When a (100)-oriented surface of orthorhombic SrAg4Ge2 in Cmmm (6.6 Å film) is calculated with r2SCAN, the work function is 3.92 eV.

We ran HISS on a (11-20)-oriented surface of trigonal InAl2PSb2 in P3m1 (8.5 Å film) (remark: doubtful: this k-mesh is coarse for a metal) and found that its ionisation energy is 5.53 eV.

We ran vdW-DF-cx on tetragonal V2PtSi2 in P4/mbm and found that its DOS within ~0.4 eV of E_F is 0.766 states/eV per atom.

We ran HSE06 on monoclinic MgCdSSe in Pm and found that its volume per atom is 25.8 Å³ per atom.

We ran LDA on Ta6GeSe11 in P3 (far pair) (remark: doubtful: it includes the strain energy of another functional's geometry) and found that its E_int of the pair (< 0 for attraction) is -0.603 eV.

When the neutral Pd_{Au} defect (next to 5 Au and 5 Zr) in tetragonal Zr2PdAu3 in P4mm (24-atom cell, from the pure elements) is calculated with WC (remark: doubtful: it includes the strain energy of another functional's geometry), the defect formation energy is -0.36 eV.

When the K_{Ba} defect in tetragonal BaRhIrSn2 in I-4m2 (1 in 5) is calculated with PBEsol, the ΔE_sub is 1.45 eV.

When a (001)-oriented surface of orthorhombic CsHg2GaTe4 in I222 (14.1 Å film) is calculated with r2SCAN, the theoretical lowest direct band-gap energy E_dir is 1.743 eV.